Computed values

1. S5 Sn1 Tb2 (Pbam): r²SCAN shifted to the HSE06 gap (remark: 4f levels left out) calculated excess of the optical onset over the energy gap 0.55 eV, direct absorption onset at α = 10 μm⁻¹ 2.44 eV, α_dir(589 nm) 3.2 per μm, η_max of an ideal 0.5 μm thick solar cell (direct transitions only) 20.6 %
2. Ho1 N2 Tb1 (R-3m): r²SCAN shifted to the HSE06 gap (remark: 4f levels left out) calculated excess of the optical onset over the energy gap 0.42 eV, direct absorption onset at α = 10 μm⁻¹ 1.33 eV, α_dir(589 nm) 22 per μm, η_max of an ideal 0.5 μm thick solar cell (direct transitions only) 18.7 %
3. Bi2 Cr1 O6 Pa1 (P1): r²SCAN+U shifted to the HSE06 gap calculated excess of the optical onset over the energy gap 0.18 eV, direct absorption onset at α = 10 μm⁻¹ 2.74 eV, α_dir(589 nm) 0.00 per μm, η_max of an ideal 0.5 μm thick solar cell (direct transitions only) 15.9 %
4. LiYUSe4 (Imma): r²SCAN+rVV10 shifted to the HSE06 gap calculated excess of the optical onset over the energy gap 0.10 eV, direct absorption onset at α = 10 μm⁻¹ 2.58 eV, α_dir(589 nm) 0.00 per μm, η_max of an ideal 0.5 μm thick solar cell (direct transitions only) 14.2 %
5. Na2P3 (Fmmm): r²SCAN shifted to the HSE06 gap calculated excess of the optical onset over the energy gap 0.70 eV, direct absorption onset at α = 10 μm⁻¹ 1.73 eV, α_dir(589 nm) 25 per μm, η_max of an ideal 0.5 μm thick solar cell (direct transitions only) 12.2 %
6. Cd2 P3 Sb1 Sn2 (C2): r²SCAN+rVV10 shifted to the HSE06 gap calculated excess of the optical onset over the energy gap 0.12 eV, direct absorption onset at α = 10 μm⁻¹ 1.97 eV, α_dir(589 nm) 18 per μm, η_max of an ideal 0.5 μm thick solar cell (direct transitions only) 24.0 %
7. NaCu2AuCl8 (P2/m): r²SCAN+rVV10 shifted to the HSE06 gap calculated excess of the optical onset over the energy gap 0.08 eV, direct absorption onset at α = 10 μm⁻¹ 2.62 eV, α_dir(589 nm) 0.00 per μm, η_max of an ideal 0.5 μm thick solar cell (direct transitions only) 10.1 %
8. C19H12CoN4O4 (Cc): r²SCAN+rVV10 shifted to the HSE06 gap calculated excess of the optical onset over the energy gap 0.05 eV, direct absorption onset at α = 10 μm⁻¹ 3.29 eV, α_dir(589 nm) 0.00 per μm, η_max of an ideal 0.5 μm thick solar cell (direct transitions only) 7.4 %